compound, symmetry, theory, atomic volume [Å^3/atom]
AmPbI4, No. 12, r2SCAN+rVV10, 42.5